Calculated properties

[PBEsol on r²SCAN geometries] Mg_i in amorphous Ru72B28, relaxed from the largest voids, site-averaged (remark: not checked against measurements; a learned potential made the glass; other atoms move most in some hops): insertion energy at the transition state of the easiest hop, with respect to bulk Mg = 3.01 eV